formula  space group  method  formation energy from the elements [eV atom⁻¹]
Sc$_{4}$PtZn$_{2}$Ga  R$\bar{3}$m  r2SCAN  -0.73
Zr$_{6}$Rh$_{16}$Si$_{7}$  Fm$\bar{3}$m  r2SCAN  -1.01
C$_{22}$H$_{28}$N$_{2}$O$_{2}$S$_{2}$  C2  r2SCAN+rVV10  -0.10
SrSnF$_{6}$  R$\bar{3}$m  r2SCAN  -3.31
Ru$_{2}$MoGe  P4/mmm  r2SCAN  -0.09
K$_{2}$Ti(IO$_{3}$)$_{6}$  R$\bar{3}$  r2SCAN  -0.90
Cs$_{2}$NaRhH$_{6}$  P$\bar{3}$m1  r2SCAN  -0.41
YNi5P2  Immm  r2SCAN  -0.75
Pd$_{4}$Pt$_{2}$Bi  C2/m  r2SCAN  -0.14
Sr$_{3}$Tl$_{5}$  Cmcm  r2SCAN  -0.44
YNiNpO$_{6}$  P$\bar{3}$1c  r2SCAN+U  -2.76
Ba$_{6}$Ge$_{2}$ON  P2$_{1}$/c  r2SCAN+rVV10  -1.11